{"formula": "Ti₄PdCu", "sg": "Cmmm", "xc": "AM05", "calculated band gap [eV]": 0.00}
{"formula": "Fe₆Mn₃PdNi₂", "sg": "P4/mmm", "case": "with the lattice vectors of Fe₆Pt₃PdNi₂", "xc": "HSE", "calculated band gap [eV]": 0.00}